Computed values

## aqueous complex formation ([Ba(H₂O)₉]^2+ + C₂O₄^2- = [Ba(C₂O₄)(H₂O)₈] + H₂O), ligand, in any protonation state: oxalate
ωB97M-V/SMD//B3LYP-D4 with 12 explicit outer waters results
remark: this method missed its lab check; the method's mean absolute error on like measurements is 2.5 log units
log10 K_assoc at T = 25 °C: 2.1
standard Gibbs energy of reaction (Δ_rG°) at 25 °C: -12.0 kJ/mol

## aqueous equilibrium [Cu(C3H4N2)2]⁺ + C3H4N2 ⇌ [Cu(C3H4N2)3]⁺, ligand, in any protonation state: imidazole
ωB97M-V/SMD//B3LYP-D4 with no outer waters results
remark: this method missed its lab check; the method's mean absolute error on like measurements is 9.3 log units
log10 K_assoc at T = 25 °C: -1.6
standard Gibbs energy of reaction (Δ_rG°) at 25 °C: 9.4 kJ/mol

## aqueous complex formation ([Co(C₂H₈N₂)₂(H₂O)₂]^2+ + C₂H₈N₂ = [Co(C₂H₈N₂)₃]^2+ + 2 H₂O), ligand, in any protonation state: ethylenediamine
r2SCAN-D4/SMD//B3LYP-D4 with 12 explicit outer waters results
remark: the same calculation in ωB97M-V/SMD missed its lab check; the method's mean absolute error on like measurements is 2.9 log units; a structure keeps a stray imaginary mode
log10 K_assoc at T = 25 °C: 2.9

## the aqueous equilibrium [Cd(H3SiO4)(H2O)5]⁺ + H3SiO4⁻ ⇌ [Cd(H3SiO4)2(H2O)4] + H2O, ligand, in any protonation state: silicate
ωB97M-V/C-PCM//B3LYP-D4 with no outer waters results
remark: the same calculation in ωB97M-V/SMD missed its lab check
log10 K_assoc at T = 25 °C: 11.4

## ligand exchange in water ([Pb(H₂PO₄)(H₂O)₄]⁺ + H₂PO₄⁻ ⇄ [Pb(H₂PO₄)₂(H₂O)₃] + H₂O), ligand, in any protonation state: phosphate
ωB97M-V/C-PCM//B3LYP-D4 with no outer waters results
remark: the same calculation in ωB97M-V/SMD missed its lab check
log10 K_assoc at T = 25 °C: 9.6

## the aqueous equilibrium [Zn(C2H8N2)2(H2O)2]²⁺ + C2H8N2 ⇌ [Zn(C2H8N2)3]²⁺ + 2 H2O, ligand, in any protonation state: ethylenediamine
r2SCAN-D4/SMD//B3LYP-D4 with no outer waters results
remark: the same calculation in ωB97M-V/SMD missed its lab check; the method's mean absolute error on like measurements is 10.1 log units
log10 K_assoc at T = 25 °C: 7.4

## the aqueous equilibrium [Bi(C2O4)(H2O)6]⁺ + C2O4²⁻ ⇌ [Bi(C2O4)2(H2O)3]⁻ + 3 H2O, ligand, in any protonation state: oxalate
PBE0-D3(BJ)/SMD//B3LYP-D4 with no outer waters results
remark: the same calculation in ωB97M-V/SMD missed its lab check; the method's mean absolute error on like measurements is 10.0 log units
log10 K_assoc at T = 25 °C: 15.7

## aqueous complex formation ([Zn(H₂O)₆]^2+ + C₆H₁₈N₄ = [Zn(C₆H₁₈N₄)(H₂O)₂]^2+ + 4 H₂O), ligand, in any protonation state: triethylenetetramine
r2SCAN-D4/SMD//B3LYP-D4 with no outer waters results
remark: the same calculation in ωB97M-V/SMD missed its lab check; the method's mean absolute error on like measurements is 10.1 log units
log10 K_assoc at T = 25 °C: 23.7

## reaction [Ru(C₃H₂O₄)₂(H₂O)₂]⁻(aq) + C₃H₂O₄²⁻(aq) ⇌ [Ru(C₃H₂O₄)₃]³⁻(aq) + 2 H₂O, ligand, in any protonation state: malonate
ωB97M-V/C-PCM//B3LYP-D4 with no outer waters results
remark: the same calculation in ωB97M-V/SMD missed its lab check
log10 K_assoc at T = 25 °C: 18.2

## [Bi(NH₃)₃(H₂O)₅]³⁺(aq) + NH₃(aq) ⇌ [Bi(NH₃)₄(H₂O)₄]³⁺(aq) + H₂O
r2SCAN-D4/SMD//B3LYP-D4 with 12 explicit outer waters results
remark: the same calculation in ωB97M-V/SMD missed its lab check; the method's mean absolute error on like measurements is 2.9 log units
log10 K_assoc at T = 25 °C: 4.5

## the aqueous equilibrium [Rh(H2O)6]³⁺ + C2H4NO2⁻ ⇌ [Rh(C2H4NO2)(H2O)4]²⁺ + 2 H2O, ligand, in any protonation state: glycinate
r2SCAN-D4/SMD//B3LYP-D4 with 12 explicit outer waters results
remark: the same calculation in ωB97M-V/SMD missed its lab check; the method's mean absolute error on like measurements is 2.9 log units; a structure keeps a stray imaginary mode
log10 K_assoc at T = 25 °C: 18.0

## aqueous-phase ligand exchange [La(C₂O₄)(H₂O)₇]⁺ + C₂O₄²⁻ → [La(C₂O₄)₂(H₂O)₄]⁻ + 3 H₂O, ligand, in any protonation state: oxalate
ωB97M-V/SMD//B3LYP-D4 with no outer waters results
remark: this method missed its lab check; the method's mean absolute error on like measurements is 9.3 log units
log10 K_assoc at T = 25 °C: 8.8
standard Gibbs energy of reaction (Δ_rG°) at 25 °C: -50.4 kJ/mol

## [Y(H₂O)₈]3+ + Br- = [YBr(H₂O)₇]2+ + H₂O (aqueous)
r2SCAN-D4/SMD//B3LYP-D4 with no outer waters results
remark: the same calculation in ωB97M-V/SMD missed its lab check; the method's mean absolute error on like measurements is 10.1 log units
log10 K_assoc at T = 25 °C: 2.6

## formation of [Ti(C₂H₃O₂)(H₂O)₅]²⁺ from [Ti(H₂O)₆]³⁺ and C₂H₃O₂⁻ in aqueous solution with release of H₂O, ligand, in any protonation state: acetate
PBE0-D3(BJ)/SMD//B3LYP-D4 with no outer waters results
remark: the same calculation in ωB97M-V/SMD missed its lab check; the method's mean absolute error on like measurements is 10.0 log units
log10 K_assoc at T = 25 °C: 14.2

## the aqueous equilibrium [Mn(C2H4NO2)(H2O)4]⁺ + C2H4NO2⁻ ⇌ [Mn(C2H4NO2)2(H2O)2] + 2 H2O, ligand, in any protonation state: glycinate
ωB97M-V/SMD//B3LYP-D4 with no outer waters results
remark: this method missed its lab check; the method's mean absolute error on like measurements is 9.3 log units
log10 K_assoc at T = 25 °C: 8.8
standard Gibbs energy of reaction (Δ_rG°) at 25 °C: -50.1 kJ/mol

## aqueous equilibrium [Ce(H2O)9]⁴⁺ + Br⁻ ⇌ [CeBr(H2O)8]³⁺ + H2O
PBE0-D3(BJ)/SMD//B3LYP-D4 with no outer waters results
remark: the same calculation in ωB97M-V/SMD missed its lab check; the method's mean absolute error on like measurements is 10.0 log units
log10 K_assoc at T = 25 °C: 8.6

## aqueous ligand exchange [Rh(H₂O)₆]³⁺ + C₂O₄²⁻ → [Rh(C₂O₄)(H₂O)₄]⁺ + 2 H₂O, ligand, in any protonation state: oxalate
ωB97M-V/SMD//B3LYP-D4 with 12 explicit outer waters results
remark: this method missed its lab check; the method's mean absolute error on like measurements is 2.5 log units
log10 K_assoc at T = 25 °C: 14.8
standard Gibbs energy of reaction (Δ_rG°) at 25 °C: -84.3 kJ/mol

## the aqueous equilibrium [Fe(C2H4NO2)(H2O)4]⁺ + C2H4NO2⁻ ⇌ [Fe(C2H4NO2)2(H2O)2] + 2 H2O, ligand, in any protonation state: glycinate
ωB97M-V/SMD//B3LYP-D4 with 12 explicit outer waters results
remark: this method missed its lab check; the method's mean absolute error on like measurements is 2.5 log units; a structure keeps a stray imaginary mode
log10 K_assoc at T = 25 °C: 7.7
standard Gibbs energy of reaction (Δ_rG°) at 25 °C: -43.9 kJ/mol

## the aqueous equilibrium [Cu(CN)(H2O)3] + CN⁻ ⇌ [Cu(CN)2(H2O)2]⁻ + H2O, ligand, in any protonation state: cyanide
PBE0-D3(BJ)/SMD//B3LYP-D4 with 12 explicit outer waters results
remark: the same calculation in ωB97M-V/SMD missed its lab check; the method's mean absolute error on like measurements is 3.3 log units
log10 K_assoc at T = 25 °C: 13.2

## formation of [Ce(C₇H₅O₂)(H₂O)₇]²⁺ from [Ce(H₂O)₈]³⁺ and C₇H₅O₂⁻ in aqueous solution with release of H₂O, ligand, in any protonation state: benzoate
LC-ωPBE-D3(BJ)/SMD//B3LYP-D4 with no outer waters results
remark: the same calculation in ωB97M-V/SMD missed its lab check; the method's mean absolute error on like measurements is 10.4 log units
log10 K_assoc at T = 25 °C: 5.9

## the aqueous equilibrium [Cu(H2O)4]⁺ + C7H3NO4²⁻ ⇌ [Cu(C7H3NO4)(H2O)]⁻ + 3 H2O, ligand, in any protonation state: dipicolinate
LC-ωPBE-D3(BJ)/SMD//B3LYP-D4 with no outer waters results
remark: the same calculation in ωB97M-V/SMD missed its lab check; the method's mean absolute error on like measurements is 10.4 log units
log10 K_assoc at T = 25 °C: 15.2

## formation of [V(C₂H₅NO₂)(OH)(H₂O)₄]²⁺ from [V(H₂O)₆]³⁺ and C₂H₄NO₂⁻ in aqueous solution with release of H₂O, ligand, in any protonation state: glycinate
LC-ωPBE-D3(BJ)/SMD//B3LYP-D4 with no outer waters results
remark: the same calculation in ωB97M-V/SMD missed its lab check; the method's mean absolute error on like measurements is 10.4 log units
log10 K_assoc at T = 25 °C: 23.5

## the aqueous equilibrium [Pt(C2H3N3)(H2O)3]²⁺ + C2H3N3 ⇌ [Pt(C2H3N3)2(H2O)2]²⁺ + H2O, ligand, in any protonation state: 1,2,4-triazole
LC-ωPBE-D3(BJ)/SMD//B3LYP-D4 with no outer waters results
remark: the same calculation in ωB97M-V/SMD missed its lab check; the method's mean absolute error on like measurements is 10.4 log units
log10 K_assoc at T = 25 °C: 13.1

## [Cd(C₃H₄N₂)(H₂O)₅]²⁺(aq) + C₃H₄N₂(aq) ⇌ [Cd(C₃H₄N₂)₂(H₂O)₄]²⁺(aq) + H₂O, ligand, in any protonation state: pyrazole
PBE0-D3(BJ)/SMD//B3LYP-D4 with 12 explicit outer waters results
remark: the same calculation in ωB97M-V/SMD missed its lab check; the method's mean absolute error on like measurements is 3.3 log units
log10 K_assoc at T = 25 °C: 2.8